When HfBe2 (space group P6/mmm) (r2SCAN structure) is calculated with r²SCAN (remark: the lattice has imaginary phonons at 295 K in one or more functionals), the product of bulk resistivity and electron mean free path for current along a, with constant mean free path is 10.5 ×10⁻¹⁶ Ω m², the ρ₀λ product along c (constant mean free path approximation) is 7.02 ×10⁻¹⁶ Ω m² and the product of bulk resistivity and electron mean free path ρ$_{0λ}$ (constant λ, conductivity averaged over directions) is 9.02 ×10⁻¹⁶ Ω m².
We ran r2SCAN with a full core hole on an O atom (neighbours Ga at 1.82 Å (which has 4 O), Ga at 1.92 Å (5 O), Zn at 1.92 Å (4 O)) in amorphous mixed oxide of indium, gallium and zinc in the atomic proportions 2:1:2 (defect-free, melt-quenched sample 1, broadened by 1 eV, energy scale aligned to the experimental peak of ZnO) (remark: such values missed their lab check; a learned potential made the glass) and found that its X-ray absorption onset E$_{onset}$ at the O K edge (0.25 Mb criterion) is 532.57 eV, its center of mass of the O K-edge XAS spectrum between 528 and 548 eV is 538.54 eV, its oxygen K-edge absorption peak energy (1st of 2 peaks) is 536.1 eV and its O K-edge absorption peak energy (2nd of 2 peaks) is 538.8 eV.
When gaseous GaMe(NMe3) (name: methyl(trimethylamine)gallium) is calculated with ωB97M-V without VV10//ωB97X-D3(BJ) (remark: not checked against measurements), the rotationally averaged electronic polarisability in the static limit is 16.0 Å³.
When the aqueous reaction HF + GaCl2(NH2)(H2O) → NH3 + GaFCl2(H2O) (undissociated molecules at 1 mol/L in pure water, no explicit solvent) is calculated with PBE0-D3(BJ)/SMD//B3LYP-D4 (remark: checked against only a few measurements; the continuum hydrates HF too weakly), the free-energy change ΔG from reactants to products at 25 °C is 20.6 kJ mol⁻¹.
When a nearest-neighbor C$_{\mathrm{O}}$–Ba$_{\mathrm{Hf}}$ pair in monoclinic HfO$_2$ (charge +2, at a 3-fold site of O, C1 symmetry, local vibrational mode: the 2nd highest of 3, mainly a stretch of O-C) is calculated with PBEsol at r2SCAN's lattice (remark: its lab check passed, but had no case like this; the structure may be metastable in r2SCAN), the harmonic vibrational frequency is 1167 1/cm.
We ran ωB97X-D3(BJ) on gaseous MoOBr4⁺ (doublet, rearranged, cation of: tetrabromooxomolybdenum) and found that its Hirshfeld charge q(Mo) is 0.74 e, its Hirshfeld charge q(O) is -0.16 e, its Hirshfeld q$_{min}$(Br) is 0.08 e, its highest Hirshfeld charge on any Br atom is 0.13 e, its Hirshfeld spin population ρ$_{spin}$(Mo) is 0.01 and its Hirshfeld spin population ρ$_{spin}$(O) is 0.00.
We ran PBE0-D3(BJ) on gaseous AlCl2(SH) and found that its distance from the central Al to the ligand Cl atom is 2.079 Å, its distance from the central Al to the ligand S atom is 2.157 Å, its q(Al) of the central atom, IAO is 0.95 e and its Bader charge of the central Al atom is 2.35 e.
We ran transition-state theory on optB88-vdW//r2SCAN+rVV10 on the reaction Ru(tmm)(CO)3 → C7H5O3Ru* + H* (by C-H scission; Ru(tmm)(CO)3 = tricarbonyl(trimethylenemethane)ruthenium) on clean (0001) surface of cobalt (0.84 nm² surface unit cell, gas-phase pressure of 10 Pa) (remark: r2SCAN+rVV10 missed its lab check on sticking probabilities; with estimated vibrations) and found that its log10 of the reverse rate constant in s⁻¹ at 250 °C is 10.3 and its log10 of the reaction probability at 250 °C is 0.0.
We ran RPBE ΔSCF on r2SCAN+rVV10 geometries on an N atom (bonded to H and 2 Si) of gaseous hexamethyldisilazane (SiMe3(NHSiMe3)) (free gas-phase molecule) and found that its N 1s core ionization energy (vacuum-level reference, calibrated using one measured peak) is 403.02 eV and its E$_B$(N 1s) − E$_B$(N 1s of N bonded to 3 H in gas-phase NH$_3$) is -2.50 eV.
When an O atom (neighbours In at 2.06 Å (which has 6 O), In at 2.11 Å (6 O), In at 2.17 Å (5 O)) in amorphous In$_2$O$_3$ (defect-free quenched configuration #3) is calculated with r2SCAN ΔSCF (remark: not checked against measurements; a learned potential made the glass), the XPS chemical shift ΔE$_b$ of the O 1s level relative to its mean in the defect-free film is -0.48 eV.
We ran PBEsol on r2SCAN geometries on the (111) superlattice intrinsic stacking fault in Al$_3$Sc (space group Pm$\bar{3}$m) (translation 1/3[$\bar{1}$$\bar{1}$2], biaxial ε$_∥$ = −2% (compressive)) (remark: the same calculation in r2SCAN missed its lab check) and found that its planar fault energy is 279 mJ/m².
When mode I cleavage on (311) in Cu (space group Fm$\bar{3}$m) (split where the atomic layer spacing is 1.08 Å) is calculated with r²SCAN, the decohesion energy without relaxation at a separation of 0.15 Å beyond the equilibrium interplanar spacing is 0.104 J m⁻², the decohesion energy without relaxation at a separation of 0.3 Å beyond the equilibrium interplanar spacing is 0.347 J m⁻², the decohesion energy without relaxation at a separation of 0.45 Å beyond the equilibrium interplanar spacing is 0.662 J m⁻², the decohesion energy without relaxation at a separation of 0.6 Å beyond the equilibrium interplanar spacing is 1.001 J m⁻², the decohesion energy without relaxation at a separation of 0.8 Å beyond the equilibrium interplanar spacing is 1.447 J m⁻² and the decohesion energy without relaxation at a separation of 1.05 Å beyond the equilibrium interplanar spacing is 1.954 J m⁻².
When the reaction CH3C(CH)NH2* → CH3C(CH)NH* + H* on Si-terminated CoSi2(111) is calculated with harmonic transition-state theory on rev-vdW-DF2 (remark: this method missed its lab check on barriers), the log10 of the forward rate coefficient in s⁻¹ at 200 °C is 5.5, the log10 of the forward rate coefficient in s⁻¹ at 300 °C is 6.7, the log10 of the forward rate coefficient in s⁻¹ at 400 °C is 7.5 and the 300 °C reverse rate constant per site at unit coverages, log10(k/s⁻¹) is 1.1.
When polar orthorhombic (Pca21) HfO2 with Y on 6.25% of the cation sites and Ta on 6.25% of the cation sites ((001) film at -2% biaxial strain, one quasi-random Hf28Y2Ta2O64 cell) is calculated with r2SCAN+rVV10, the effective coordination number (ECN) of Y is 6.8, the mean bond length at Y sites is 2.235 Å, the effective coordination number (ECN) of Hf is 6.8, the mean bond length at Hf sites is 2.116 Å, the effective coordination number (ECN) of Ta is 6.7 and the mean bond length at Ta sites is 2.035 Å.
When an O atom (bonded to 2 In and 1 Ga; 2.41 Å from the defect) at an O vacancy (charge +2; the missing O was bonded to 2 In and 1 Ga; nearest metals In at 2.0 Å, In at 2.4 Å, Ga at 2.6 Å, Ga at 3.0 Å and Ga at 3.4 Å) in amorphous In-Ga-Zn oxide (In:Ga:Zn = 3:2:1) is calculated with LAK on r2SCAN geometries (remark: such values missed their lab check; a learned potential made the glass), the ¹⁷O QCC (C_Q) is 4.57 MHz.
We ran HSE06 ΔSCF on r2SCAN geometries on an In atom (with a share of the trapped electrons; neighbours O at 2.09, 2.18, 2.23 and 2.28 Å; nearest metal Zn at 2.81 Å; 1.86 Å from the defect) at an O vacancy (charge 0; the missing O was bonded to 2 In and 1 Zn; nearest metals Zn at 1.6 Å, In at 1.9 Å, In at 1.9 Å, Ga at 3.3 Å and Zn at 3.6 Å) in melt-quenched amorphous InGaZnO$_4$ (quench rate 3 K/ps) (remark: not checked against measurements; a learned potential made the glass) and found that its XPS chemical shift ΔE$_b$ of the In 3d level relative to its mean in the defect-free film is -0.08 eV.
We ran r2SCAN+rVV10 on a surface Mo atom (bonded to H, O and 10 Mo, and to Si of the adsorbate; 1.1 Å below the adsorbate-free surface's top heavy atom) beside reacted trisilylamine (split into H6NSi3 (on Mo and O) and 3 × H (on Mo)) on Mo(110) surface with a 1/2 ML (2×1) oxygen overlayer in threefold sites (adsorption density 0.89 nm⁻²) (remark: other products may be lower) and found that its bond distance R(Mo–H) is 2.02 Å, its bond distance R(Mo–O) is 2.13 Å, its lower end of the Mo–Mo bond-length range is 2.61 Å, its maximum Mo–Mo bond length is 3.30 Å and its r(Mo_surf–Si_ads) is 2.64 Å.
We ran PBE0-D3(BJ)//ωB97X-D3(BJ) on the gas-phase ion-pair formation e⁻ + Ru(EtCp)Me(CO)2 → Ru(EtCp)(CO)2⁺ (rearranged) + CH3⁻ + e⁻ (remark: not checked against measurements) and found that its thermochemical onset at 0 K is 9.02 eV.
We ran PBEsol ΔSCF on r2SCAN+rVV10 geometries on a C atom (bonded to 2 F, and to O of the surface) of intact adsorbed CF2 on hydroxylated (0001) surface of α-Al$_2$O$_3$ with a bridging OH density of 15.3 nm⁻² (adsorption density 0.73 nm⁻²) (remark: not checked against measurements) and found that its E$_B$(C 1s) − E$_B$(C 1s of C bonded to 2 F in gas-phase CF$_2$) is -5.03 eV.
When the transition state in the aqueous cleavage of the Si-N bond of SiH3-NHSiH3 (a cluster model of hydrogen-rich nitride or polysilazane) by H3PO4 (3 further explicit waters, etchant at 1 mol/L, direct path with no adduct; at this point: Si-O forms and Si-N breaks) is calculated with ωB97M-V/SMD//B3LYP-D4, the Wiberg bond order (WBO) of the silicon–nitrogen bond to the leaving group is 0.46, the IAO-derived charge of the silicon center is 0.95 e, the IAO charge q(N) of the leaving atom is -0.94 e and the bond order (Wiberg) of the nascent Si–O bond is 0.45.
We ran B3LYP-D4/C-PCM on the second intermediate in the aqueous cleavage of the W-O bond of WO2(OH)-OWO2OH (a cluster model of WO3) by H2O2 (keeping its O-O bond) (3 further explicit waters, etchant at 1 mol/L, a path on which the metal first binds the new group; at this point: with the bond whole and a new group other than water on the metal) and found that its interatomic distance r(W-O) for the bond to the departing group is 2.451 Å.
We ran r²SCAN on Cu$_{\mathrm{Ru}}$ in RuAl (space group Pm$\bar{3}$m) (rich conditions defined by equilibrium with the elemental solids or by vacancy formation energies falling to zero, other intermetallic or compound phases disregarded) (remark: not checked against measurements) and found that its Cu impurity formation energy in the Ru-rich limit, referenced to bulk Cu is 0.20 eV and its Cu impurity formation energy in the Al-rich limit, referenced to bulk Cu is -1.23 eV.
When an isolated pair of neutral Co and Kr atoms (lowest electronic state found, relative to the separate atoms) is calculated with scalar-relativistic PBE0 (remark: not checked against measurements), the interatomic potential energy U(r) at r = 2 Å is 1.754 eV, the interatomic potential energy U(r) at r = 2.2 Å is 0.876 eV, the interatomic potential energy U(r) at r = 2.4 Å is 0.516 eV, the interatomic potential energy U(r) at r = 2.6 Å is 0.358 eV and the interatomic potential energy U(r) at r = 2.8 Å is 0.287 eV.
We ran harmonic transition-state theory on r2SCAN+rVV10//rev-vdW-DF2 on the reaction Mo((CH3)3CN)2(N(CH3)2)N* → Mo((CH3)3CN)2N* + N(CH3)2* on Mo/N-terminated β-Mo2N(001) (remark: the same calculation in rev-vdW-DF2 missed its lab check on barriers; the program warned about an electronic state) and found that its log10 of the forward rate coefficient in s⁻¹ at 200 °C is 5.6, its log10 of the forward rate coefficient in s⁻¹ at 300 °C is 7.0, its log10 of the forward rate coefficient in s⁻¹ at 400 °C is 8.0 and its 300 °C reverse rate constant per site at unit coverages, log10(k/s⁻¹) is 10.0.